Ge2C3 in C2/m, no. 12 by mBEEF (remark: doubtful: it includes the strain energy of another functional's geometry) → heat of formation 0.9 eV atom⁻¹
Au9Pd2Li in P-3m1, no. 164 by DFT (LDA) (remark: doubtful: it includes the strain energy of another functional's geometry) → heat of formation -0.2 eV atom⁻¹
Ga6PdLa in P4/mmm, no. 123 by optPBE-vdW → heat of formation -0.5 eV atom⁻¹
PbSiS2Se2 in C2, no. 5 by DFT-r2SCAN → heat of formation -0.4 eV atom⁻¹
In2SbTe in P4/mmm, no. 123 by DFT-PBEsol → heat of formation -0.2 eV atom⁻¹
AlZn2PdY4 in R-3m, no. 166 by r2SCAN+D3(BJ) → heat of formation -0.5 eV atom⁻¹
KCN in Pmmn by DFT-PBEsol → heat of formation -0.2 eV atom⁻¹ [measured: KCN (Fm-3m): formation enthalpy -113 kJ/mol (298 K)]
InMgZr2 in Cmmm, no. 65 by PET-OMAD-S (machine-learned potential) → heat of formation -0.2 eV atom⁻¹
In3WTi4 in P4/mmm, no. 123 by DFT-r2SCAN → heat of formation -0.2 eV atom⁻¹
In3Ga2As4P in R3m by DFT-PBEsol → heat of formation -0.2 eV atom⁻¹
Au2Pt4CdMg5 in I4/mmm, no. 139 by PET-OMat-S (machine-learned potential) → heat of formation -0.7 eV atom⁻¹
half-Heusler TaFeSb in F-43m by MS1 → heat of formation -0.3 eV atom⁻¹
Y4PNS2 in P2/m by PET-OMat-S (machine-learned potential) → heat of formation -1.9 eV atom⁻¹
ScNb2Al in P4/mmm by RPA@r2SCAN → heat of formation -0.2 eV atom⁻¹
ZnAl2O4 in Cmcm by MACE-MPA-0 (machine-learned potential) → heat of formation -2.6 eV atom⁻¹ [measured: ZnAl2O4 (Fd-3m): formation enthalpy -2071 kJ/mol, or -3.0668 eV/atom (298 K)]
Hg2Cd4S3Se3 in Cm, no. 8 by DFT-PBEsol → heat of formation -0.5 eV atom⁻¹
BSeF in Amm2, no. 38 by PET-MAD-S 1.6+D3(BJ) (machine-learned potential) → heat of formation -1.4 eV atom⁻¹
AuNbTiZr in P4mm, no. 99 by PET-OMat-S (machine-learned potential) → heat of formation -0.3 eV atom⁻¹
In4BAs4Sb in R3m by AM05 (remark: doubtful: it includes the strain energy of another functional's geometry) → heat of formation 0.0 eV atom⁻¹
TaHf3N4 in P4/mmm, no. 123 by mBEEF → heat of formation -1.6 eV atom⁻¹
Ga3InPSb3 in Pmm2, no. 25 by WC (remark: doubtful: it includes the strain energy of another functional's geometry) → heat of formation -0.1 eV atom⁻¹
IrLaScSr2 in P4/mmm, no. 123 by revTPSS → heat of formation 0.2 eV atom⁻¹
GaPt2Ag in I4/mmm, no. 139 by DFT-r2SCAN → heat of formation -0.3 eV atom⁻¹
PdYLiSi in F-43m, no. 216 by DFT-r2SCAN → heat of formation -0.7 eV atom⁻¹
HfGeO4 in Pmn2_1, no. 31 by MACE-MPA-0 (machine-learned potential) → heat of formation -2.5 eV atom⁻¹
In4AsP3 in Cm by r2SCAN+D4 → heat of formation -0.4 eV atom⁻¹
SnHg2CdTe4 in I-4, no. 82 by DFT-HSE06 → heat of formation -0.3 eV atom⁻¹
LiSrTlCl6 in P312 by DFT-r2SCAN → heat of formation -1.7 eV atom⁻¹
Zn2Ni3La in P6/mmm, no. 191 by SevenNet-0 (machine-learned potential) → heat of formation -0.4 eV atom⁻¹
GaNi2Zn in P4/mmm, no. 123 by DFT (LDA) (remark: doubtful: it includes the strain energy of another functional's geometry) → heat of formation -0.4 eV atom⁻¹
Ba2AgCu in P4/mmm by r2SCAN+D3(BJ) → heat of formation 0.0 eV atom⁻¹
Sn2Al3RhY3 in P-62m, no. 189 by optB88-vdW → heat of formation -0.8 eV atom⁻¹